Crystal  Space group  Case  Method  Vibrational energy ħω of C in the fixed host (lowest of three modes) [meV]  Vibrational energy ħω of C in the fixed host (middle of three modes) [meV]  Vibrational energy ħω of C in the fixed host (highest of three modes) [meV]
WN  Pm-3m  C_i, ground-state configuration, C adjacent to 6 W  DFT (r2SCAN)  81  81  81